Computed values

K3Ag3As2 (space group R-3m); GGA-PBE; ΔH_f -0.37 eV atom⁻¹